First-principles data

crystal; symmetry; method; remark; formation energy from the elements [eV per atom]
CdLiNaO2; P3m1; DFT-PBEsol; -; -1.37
PbSn3Te2Se2; Cmmm; revTPSS; -; -0.39
Rb3AgI4; Cmmm; DFT-r2SCAN; -; -1.42
In3B2As5; Imm2; DFT (LDA); -; 0.04
CuRh; I4_1/amd; r2SCAN+rVV10; doubtful: it includes the strain energy of another functional's geometry; 0.07
PtZrGe; P-62m; DFT-r2SCAN; -; -1.02
Al2Ga2Te5S; Cm; r2SCAN+D3(BJ); -; -0.49
TaRu3Al2; P4/mmm; PET-MAD-S 1.6 (machine-learned potential); -; -0.74
SnCuPtZr; F-43m; DFT-PBEsol; -; -0.57
Ti3MgC; Pm-3m; DFT-PBEsol; -; -0.37
CdHg2SSe2; Cmc21; TM; doubtful: it includes the strain energy of another functional's geometry; -0.26
luzonite-type InGa3P4; P-43m; PET-OMat-S+D3(BJ) (machine-learned potential); -; -0.33